DFT results

Co₂Ni₂Cu₃ (10-11) surface (R-3m), 8.5 Å thick layer
functional: DFT-r2SCAN
average DOS within approximately ±0.2 eV of the Fermi level: 0.734 states/eV per atom
spin polarization near the Fermi level: -59.57 %
maximum local spin moment: 2.081 Bohr magnetons

Hf₂Ni₄ZnAl (10-10) surface (P-3m1), 7.0 Å thick layer
functional: DFT-r2SCAN
average DOS within approximately ±0.2 eV of the Fermi level: 0.545 states/eV per atom

Sc₄NS (010) surface (C2/m), 6.7 Å thick layer
functional: DFT-HSE06
average DOS within approximately ±0.2 eV of the Fermi level: 0.694 states/eV per atom

CuIn (100) surface (I4/m), 9.4 Å thick layer
functional: DFT-HSE06
average DOS within approximately ±0.2 eV of the Fermi level: 0.401 states/eV per atom

Ta₃Mo₂Rh (110) surface (P4/mmm), 9.1 Å thick layer
functional: DFT-PBEsol
average DOS within approximately ±0.2 eV of the Fermi level: 0.825 states/eV per atom

ScRu2Bi, (110) film, about 9 Å thick, with Cu for the outermost Ru
functional: DFT-r2SCAN
average DOS within approximately ±0.2 eV of the Fermi level: 0.337 states/eV per atom

HfPd₃Al₂ (10-10) surface (P-3m1), 11.5 Å thick layer
functional: DFT-HSE06
average DOS within approximately ±0.2 eV of the Fermi level: 0.364 states/eV per atom

Y₃ScIr₄ (110) surface (P4/mmm), 4.6 Å thick layer
functional: DFT-PBEsol
remark: doubtful
average DOS within approximately ±0.2 eV of the Fermi level: 0.495 states/eV per atom

NbW₂S₄Te₂ (Cm), 2D sheet, 1-layer
functional: r2SCAN+rVV10
average DOS within approximately ±0.2 eV of the Fermi level: 0.351 states/eV per atom

Sc₂SnO₂ (I4/mmm)
functional: SG4
average DOS within approximately ±0.2 eV of the Fermi level: 0.201 states/eV per atom

In2Te (C2/m)
functional: DFT-HSE06
average DOS within approximately ±0.2 eV of the Fermi level: 0.294 states/eV per atom

FePd2Cu (P4/mmm), (110) surface, 3.8 Å film
functional: optPBE-vdW
average DOS within approximately ±0.2 eV of the Fermi level: 0.948 states/eV per atom
spin polarization near the Fermi level: -64.83 %
maximum local spin moment: 3.167 Bohr magnetons